When ZrSnO<sub>4</sub> (space group Cmmm) is calculated with AFQMC on cohesion (against r²SCAN), the correction by AFQMC to the cohesive energy is 0.11 eV per atom. When Hf<sub>3</sub>P<sub>4</sub> (space group C2/m) is calculated with r²SCAN+rVV10, the density is 8.63 g/cm³, the cohesive energy is 5.89 eV/atom and the states at Fermi level is 0.333 per eV per atom. When LaGa<sub>3</sub>O<sub>3</sub> (space group P-1) is calculated with r2SCAN, the volume is 14 Å³ per atom. We ran a learned potential, on a structure that the potential relaxed and DFT didn't on Tl<sub>2</sub>ZnSb<sub>2</sub>Te<sub>5</sub> (space group P2<sub>1</sub>/m) and found that its volume by a learned potential, on a structure that it relaxed and DFT didn't is 31.77 Å³ per atom, its formation energy by a learned potential, on a structure that it relaxed and DFT didn't is -0.247 eV per atom and its energy above rivals by a learned potential, on a structure that it relaxed and DFT didn't is 32 meV per atom. When ZrSe<sub>3</sub> (space group P2<sub>1</sub>/m) is calculated with r²SCAN+rVV10, the density is 5.66 g/cm³, the energy above competing phases is -62 meV/atom and the cohesive energy is 4.76 eV/atom. When CoPd<sub>5</sub>ZnS<sub>2</sub>(001) (space group I-4m2) is calculated with r2SCAN, the surface energy is 0.9 J/m². When ZrNb2N2 (space group P63/mmc) is calculated with PBEsol, the net magnetic moment is 0.0 μB per atom. When V4MnFe2 (space group C2/m) is calculated with r2SCAN, the formation energy is -0.1 eV per atom. We ran r²SCAN+rVV10 on CuZnCoFeS<sub>4</sub> (space group I-4) and found that its volume is 18 Å³ per atom. We ran r2SCAN on ordered ZnTe<sub>0.5</sub>S<sub>0.5</sub> (space group Cm) and found that its volume is 24 Å³ per atom. When Ti<sub>2</sub>VZn (space group P4<sub>2</sub>/mmc) is calculated with r2SCAN, the volume is 15 Å³ per atom. When Zr<sub>2</sub>MoO<sub>7</sub> (space group P2<sub>1</sub>/c) is calculated with r²SCAN+rVV10, the volume is 12 Å³ per atom. We ran r2SCAN on SbO<sub>2</sub>F(100) (space group C2/c) and found that its ionization potential is 8.9 eV. We ran r2SCAN on Zn<sub>2</sub>InNbN<sub>4</sub> (space group Pc) and found that its density is 6.18 g/cm³ and its cohesive energy is 4.36 eV/atom. We ran r2SCAN on LaSc3InN5 (space group P1) and found that its volume is 14 Å³ per atom. When ScF<sub>3</sub> (space group P222<sub>1</sub>) is calculated with r2SCAN, the shear modulus is 44 GPa and the Young's modulus is 114 GPa.